Simulation summary

Within rVV10, C₆H₁₂N₂O₈ [#2] is found to have an E_form of -0.78 eV atom⁻¹.

Within hybrid DFT (HSE06), Ti3Mo3C4 [P3m1] is found to have an E_form of -0.31 eV atom⁻¹.

MoRuCoAl₉ [#146] was studied in DFT (r2SCAN) (remark: doubtful: it includes the strain energy of another functional's geometry), where its E_form equals -0.31 eV atom⁻¹.

In₂AlSb₃ [#63] was studied in MACE-MPA-0 (machine-learned potential) (remark: doubtful: it relaxed to a cell whose proportions differ from the given one's by over 8%), where its E_form equals 0.03 eV atom⁻¹.

TaSiP [#129] was studied in SCAN, where its E_form equals -0.61 eV atom⁻¹.

Within DFT-PBEsol, TaWMo2C4 [P3m1] is found to have an E_form of -0.25 eV atom⁻¹.

Within r²SCAN-L, MgYPd₅AsP [#99] (remark: doubtful: it includes the strain energy of another functional's geometry) is found to have an E_form of -0.75 eV atom⁻¹.

Rb₂GeClBr₅ [#107] was studied in PET-OMat-S (machine-learned potential), where its E_form equals -1.29 eV atom⁻¹.

Within DFT-PBEsol, Mg₂ZnS₂Se [#36] is found to have an E_form of -1.15 eV atom⁻¹.

Within DFT-PBEsol, LiLaNiSi [#216] is found to have an E_form of -0.43 eV atom⁻¹.

Within mBEEF, Cs₂BaF₄ [#139] is found to have an E_form of -3.39 eV atom⁻¹.

Within rSCAN, Ta2GaGe [P63/mmc] (remark: doubtful: it includes the strain energy of another functional's geometry) is found to have an E_form of 0.04 eV atom⁻¹.

Within DFT-PBEsol, CaCdAs [#12] is found to have an E_form of -0.73 eV atom⁻¹.

Within mBEEF, VRe8 [I4/mmm] (remark: doubtful: it includes the strain energy of another functional's geometry) is found to have an E_form of 0.15 eV atom⁻¹.

PdAuAl₂ [#123] was studied in hybrid DFT (HSE06) (remark: doubtful: it includes the strain energy of another functional's geometry), where its E_form equals -0.67 eV atom⁻¹.

AgBiTe₂ [#123] was studied in hybrid DFT (HSE06) (remark: doubtful: it includes the strain energy of another functional's geometry), where its E_form equals -0.09 eV atom⁻¹.